First-principles data

crystal  case  method  remark  result
the Cu vacancy on fcc Cu(210)  ideal cut  r2SCAN + transition-state theory with r2SCAN vibrations  this method missed its lab check on pure metals' adatoms; this ideal face wouldn't be stable in equilibrium  log10 of the single-defect diffusivity transverse to [001] in cm² s⁻¹ at 300 °C -8.3
Nb adatom on NbSi2(11-20) (C40 structure, Nb/Si termination)  ideal surface with the energetically preferred termination  r2SCAN + transition-state theory with r2SCAN vibrations  this method missed its lab check on pure metals' adatoms; a lower path may exist; uses lower magnetic states in which it wasn't relaxed; this ideal face wouldn't be stable in equilibrium  log10 of the single-defect diffusivity transverse to [001] in cm² s⁻¹ at 300 °C -23.6; log₁₀ δD (surface mass transport, cm³/s, 100 °C, across [001], stoichiometric) -59.4; log₁₀ δD (surface mass transport, cm³/s, 300 °C, across [001], stoichiometric) -41.8; log₁₀ δD (surface mass transport, cm³/s, 400 °C, across [001], stoichiometric) -36.9